Simulation summary

HfTa2Nb5N8 (space group P1, #1), neutral niobium antisite on the tantalum site (site 1 of 2), 32 atoms/cell by GAM → DOS within ~0.4 eV of EF 0.263 states/eV per atom
TiCoAl4, (010) film, about 10 Å thick (on the ordered crystal's own axes), with Pt for the outermost Al by r2SCAN-L → DOS within ~0.2 eV of EF 0.719 states/eV per atom
Mg4LaY (space group F-43m) by LDA → DOS within ~0.4 eV of EF 1.057 states/eV per atom
PtTe (space group P63/mmc, #194), (10-10)-oriented surface, d_slab = 11.0 Å by PET-OMat-S (machine-learned potential) → surface formation energy 0.31 J/m2